DFT results

Within PET-MAD-S 1.6 (machine-learned potential), Au<sub>2</sub>InSb (#166) (remark: without LO-TO splitting) is found to have a maximum zone-center phonon frequency (no LO-TO splitting) of 117 cm⁻¹.

Rh<sub>4</sub>IrNb<sub>5</sub> (#123) was studied in GGA-PBEsol (remark: without LO-TO splitting), where its maximum zone-center phonon frequency (no LO-TO splitting) equals 226 cm⁻¹.

Within SevenNet-0 (machine-learned potential), Al<sub>5</sub>NiPd<sub>4</sub> (#123) (remark: without LO-TO splitting) is found to have a maximum zone-center phonon frequency (no LO-TO splitting) of 353 cm⁻¹.

Within GGA-PBEsol, PtMoHf<sub>2</sub>Si<sub>2</sub> (#26) (remark: without LO-TO splitting) is found to have a maximum zone-center phonon frequency (no LO-TO splitting) of 395 cm⁻¹.

Ca2Pd6Ge3 (P-62m) was studied in PET-OMAD-S (machine-learned potential) (remark: without LO-TO splitting), where its maximum zone-center phonon frequency (no LO-TO splitting) equals 244 cm⁻¹.

Al<sub>3</sub>CuPd<sub>2</sub> (#164) was studied in PET-OMat-S (machine-learned potential) (remark: without LO-TO splitting), where its maximum zone-center phonon frequency (no LO-TO splitting) equals 275 cm⁻¹.

Within r²SCAN+rVV10, chromium selenide bromide (#59) (remark: without LO-TO splitting) is found to have a maximum zone-center phonon frequency (no LO-TO splitting) of 303 cm⁻¹.

Ti<sub>3</sub>SiO (#63) was studied in GGA-PBEsol (remark: without LO-TO splitting), where its maximum zone-center phonon frequency (no LO-TO splitting) equals 527 cm⁻¹.

Within MACE-MPA-0 (machine-learned potential), Ag<sub>4</sub>Pd<sub>5</sub>Pt (#123) (remark: without LO-TO splitting) is found to have a maximum zone-center phonon frequency (no LO-TO splitting) of 170 cm⁻¹.

Within SevenNet-l3i5 (machine-learned potential), Fe<sub>7</sub>Mn (#65) (remark: without LO-TO splitting) is found to have a maximum zone-center phonon frequency (no LO-TO splitting) of 279 cm⁻¹.

Ba4PdCuZn2 (P-6m2) was studied in GGA-PBEsol (remark: without LO-TO splitting), where its maximum zone-center phonon frequency (no LO-TO splitting) equals 172 cm⁻¹.

ZnHgSe<sub>2</sub> (#33) was studied in GGA-PBEsol (remark: without LO-TO splitting), where its maximum zone-center phonon frequency (no LO-TO splitting) equals 216 cm⁻¹.

Within EAM (force field), Ni<sub>2</sub>Co<sub>3</sub>Fe<sub>2</sub> (#160) (remark: without LO-TO splitting) is found to have a maximum zone-center phonon frequency (no LO-TO splitting) of 299 cm⁻¹.

In<sub>5</sub>Pt (#140) was studied in PET-OMat-S (machine-learned potential) (remark: without LO-TO splitting), where its maximum zone-center phonon frequency (no LO-TO splitting) equals 161 cm⁻¹.

InZn<sub>2</sub>Y<sub>8</sub> (#12) was studied in GGA-PBEsol (remark: without LO-TO splitting), where its maximum zone-center phonon frequency (no LO-TO splitting) equals 195 cm⁻¹.

Within GGA-PBEsol, Pt5In2 (Cccm) (remark: without LO-TO splitting) is found to have a maximum zone-center phonon frequency (no LO-TO splitting) of 198 cm⁻¹.

Within r2SCAN meta-GGA, FeMo<sub>2</sub>Ta<sub>3</sub> (#123) (remark: without LO-TO splitting) is found to have a maximum zone-center phonon frequency (no LO-TO splitting) of 257 cm⁻¹.

Within PET-OMat-S (machine-learned potential), Zn<sub>3</sub>PdY<sub>3</sub>Si<sub>2</sub> (#189) (remark: without LO-TO splitting) is found to have a maximum zone-center phonon frequency (no LO-TO splitting) of 286 cm⁻¹.

Within PET-OMat-S (machine-learned potential), CuNb<sub>5</sub> (#123) (remark: without LO-TO splitting) is found to have a maximum zone-center phonon frequency (no LO-TO splitting) of 220 cm⁻¹.

Within PET-OMat-S (machine-learned potential), In<sub>3</sub>Ag<sub>2</sub> (#127) (remark: without LO-TO splitting) is found to have a maximum zone-center phonon frequency (no LO-TO splitting) of 129 cm⁻¹.

Within GGA-PBEsol, Ga<sub>6</sub>Co<sub>5</sub>Fe (#71) (remark: without LO-TO splitting) is found to have a maximum zone-center phonon frequency (no LO-TO splitting) of 291 cm⁻¹.

Within GGA-PBEsol, Ti2Cu3Al (P63/mmc) (remark: without LO-TO splitting) is found to have a maximum zone-center phonon frequency (no LO-TO splitting) of 402 cm⁻¹.

Within GGA-PBEsol, CuAgF<sub>6</sub> (#148) (remark: without LO-TO splitting) is found to have a maximum zone-center phonon frequency (no LO-TO splitting) of 532 cm⁻¹.

NiCo<sub>2</sub> (#141) was studied in GGA-PBEsol (remark: without LO-TO splitting), where its maximum zone-center phonon frequency (no LO-TO splitting) equals 283 cm⁻¹.